{"compound": "Si2H6 adsorbed on I-precovered Mo(321) with 5.4 I atoms per nm²", "system": "1.11 nm² cell", "method": "rev-vdW-DF2", "remark": "the layer rearranges into a higher form than its reference, and a lower one may exist; an adsorbed state may be short-lived; it may split as it lands", "shortest bond from adsorbate Si to surface Mo [Å]": 2.54, "shortest bond from adsorbate H to surface Mo [Å]": 1.83, "longest Si-H bond length within the adsorbate [Å]": 1.74, "Si-Si bond length within the adsorbate [Å]": 2.40}
{"compound": "SiCl2 adsorbed on the Si-terminated Mo3Si(110) surface pre-covered by 11.8 O nm⁻²", "system": "1.35 nm² cell", "method": "rev-vdW-DF2", "remark": "the surface itself rearranges; the layer rearranges into a higher form than its reference, and a lower one may exist; the layer has a lower arrangement that the search missed", "shortest bond from adsorbate Si to surface Mo [Å]": 2.35, "Cl-Si bond length within the adsorbate [Å]": 2.06}